Simulation summary

With ωB97X-D3(BJ), we obtain for gaseous Bi(NH2)3⁺ (doublet, cation of: triamidobismuth) a center-to-ligand d_min(Bi–N) of 2.049 Å, a largest Bi–N separation between centre and ligand of 2.220 Å, a narrowest N–Bi–N angle of 72 ° and a widest N–Bi–N angle of 94 °.